DFT (LDA) gives a (0001)-oriented slab of Fe-Co compound FeCo2 (~12 Å thick ({111} of the parent cubic lattice)) a work function of 5.31 eV.
DFT-PBEsol predicts that the (100) surface of MoSi2-type Hf2Cu (space group I4/mmm) (6.3 Å film) has a work function of 3.55 eV.
DFT-PBEsol gives the (100) face of VNbO4 (vanadium niobium oxide) (space group I-4m2) (t_film = 3.9 Å) a work function of 4.62 eV.
DFT (LDA) predicts that a free-standing 2D crystal of NbWSe4 (niobium tungsten selenide) (space group Cm) (number of layers: 2) has a work function of 5.70 eV.
DFT-PBE predicts that the (11-20) hexagonal O3W surface (space group P6/mmm) (t_film = 4.9 Å) has a work function of 5.84 eV. As measured, O3W (P21/c) has a work function of 5.7 eV.
WC predicts that the (001) surface of rock-salt VC (space group Fm-3m) (10.3 Å film) has a work function of 4.29 eV. In experiments on VC (Fm-3m), the work function is 3.85 eV (298 K).
DFT-PBE predicts that a (11-20)-oriented slab of Bi (ca. 12 Å thick, outermost bismuth exchanged for tin) has a work function of 3.95 eV.
DFT-PBEsol predicts that the (111) ordered Ca0.25Sr0.75 surface (space group Pm-3m) (t_film = 13.6 Å) has a work function of 2.70 eV.
DFT-PBEsol gives the (10-10) surface of alpha-Ta2C (space group P-3m1) (5.4 Å film) a work function of 3.77 eV.
DFT-r2SCAN predicts that a (100) film of VO2 (about 11 Å thick, with Se for the outermost O) has a work function of 5.44 eV.
DFT-PBEsol gives the (010) surface of CoPtSi2 (space group Pmc21) (5.9 Å film) a work function of 4.79 eV.
DFT-PBE gives the (010) surface of CoNiAl5 (space group Cm) (5.6 Å film) a work function of 4.30 eV.
optB86b-vdW predicts that the (100) face of Ta-Mo compound TaMo2 (space group Fmmm) (t_film = 9.5 Å) has a work function of 4.18 eV.
r2SCAN+SOC predicts that a (11-20)-oriented slab of HfSe (hafnium selenide) (ca. 9 Å thick, outermost selenium exchanged for tellurium) has a work function of 3.61 eV.
DFT (LDA) gives the (110) face of Ti-Co-Cu-Al compound TiCoCuAl (space group Pmm2) (t_film = 8.7 Å) a work function of 4.64 eV.
DFT-PBEsol predicts that the (11-20) face of HfC (hafnium carbide) (space group P63mc) (t_film = 9.5 Å) has a work function of 3.22 eV. As measured, HfC (Fm-3m) has a work function of 3.4 eV.